First-principles data

Task: estimate the r²SCAN result for interstitial H near the SiO2/Si0.75Ge0.25(110) interface, with Si0.75Ge0.25 strained to match Si (host a-SiO2, depth from interface 1: 1.3 Å, bonded neighbors: 1 O at q = +1, 1 Si at q = -1) (remark: one site in one model; shallow levels aren't counted; its rebonding leaves an atom further out short of a bond).
Answer: charge state with minimum formation energy at the Si0.75Ge0.25 VBM 1 e and charge state with the lowest formation energy for EF at the CBM of Si0.75Ge0.25 -1 e

Task: estimate the HISS result for a Si vacancy with added 2 H near the interface of pseudomorphic Si0.75Ge0.25 on Si(001) (in the Si0.75Ge0.25, 3.4 Å away from interface 1) (remark: one site in one model; shallow levels aren't counted).
Answer: charge state with minimum formation energy at the Si0.75Ge0.25 VBM 0.00 e and charge state with the lowest formation energy for EF at the CBM of Si0.75Ge0.25 -1 e